First-principles data

otherwise bare Si(001)-(2×1), reaction CH3* + H* → CH4(g) (recombinative desorption) at neighbouring atoms of two dimers in one row (Si-CH3 and Si-H), cell cross-section 2.36 nm² parallel to the surface by transition-state theory on RPBE//r²SCAN+rVV10 (remark: r2SCAN+rVV10 missed its lab check on barriers) => log10 k (k in s⁻¹) at 400 °C -5.4, log10 k (k in s⁻¹) at 600 °C -1.2, log10 k (k in s⁻¹) at 800 °C 1.5, log10 k (k in s⁻¹) at 1000 °C 3.3